Calculated properties

Compound; Symmetry; Theory; Remark; K/G; Longitudinal speed of sound [km/s]; Sound velocity vT (shear mode) [km/s]; Mean sound velocity vm [km/s]; Debye characteristic temperature [K]; Amorphous limit of the lattice thermal conductivity [W/(m K)]
Au2GeTe2; No. 14; r2SCAN+rVV10; -; 4.12; 2.15; 0.92; 1.04; 101; 0.24
BaSrHgSb2; No. 36; r2SCAN+rVV10; -; 1.73; 3.12; 1.78; 1.98; 180; 0.35
Ca2Si9B36C; No. 8; DFT-r2SCAN; metallic, and in good metals electrons carry most of the heat; 1.45; 11.2; 6.73; 7.45; 1025; 2.9
Ca3Au2Zn4; No. 12; DFT-r2SCAN; metallic, and in good metals electrons carry most of the heat; 2.71; 3.47; 1.72; 1.94; 206; 0.49